Calculated properties

Calculations on Sn₂Zn₃Te₅ [I4̄m2] with r2SCAN yield an electron effective mass of 0.42 m_e.
Calculations on LuTaN2 [P63/mmc] with optB88-vdW yield a density of states within about 0.2 eV of the Fermi energy of 0.019 states/eV per atom.
With r2SCAN, we obtain for Ca2SiAl [Cmcm] an electron-phonon resistivity at 300 K of 38.0 μΩ cm.
Calculations on zinc oxide (+1.8% [11̄00]/[112̄0] shear strain) with PBEsol yield a total energy per atom referenced to zero strain of 0.469 meV atom⁻¹ and a shear component of the stress tensor of 0.688 GPa.